{"formula": "IrNi4Si10", "sg": "Immm, #71", "xc": "GGA-PBEsol", "computed band gap [eV]": 0.0}
{"formula": "ordered Hf0.5Zr0.5S2", "sg": "P-3m1, #164", "case": "at a pressure of 1 GPa", "xc": "PBE+D3(BJ)", "computed band gap [eV]": 0.6}
{"formula": "Rb3K3Ag2O2", "sg": "Pmmm", "xc": "GGA-PBE", "computed band gap [eV]": 0.2}
{"formula": "FeIr", "sg": "R-3m, #166", "case": "(0001) in-plane biaxial strain of -1.5%", "xc": "GGA-PBE", "computed band gap [eV]": 0.0}